Calculated properties

| crystal | space group | case | functional | result |
|---|---|---|---|---|
| Ni$_6$Ga$_8$Al | R-3 | - | HISS | N(E) within ~0.4 eV of E$_F$ 0.198 states/eV per atom |
| MgCd2HgTe4 | P3m1 | - | PBEsol | electron band mass 0.04 m_0 |
| RbScTe2 | P63/mmc | (11-20) surface, 8.5 Å film | r²SCAN+D3(BJ) | E$_{surf}$ 0.47 J m-2 |
| LaRh$_2$GaGe | I4mm | - | SOGGA | N(E) within ~0.4 eV of E$_F$ 0.505 states/eV per atom |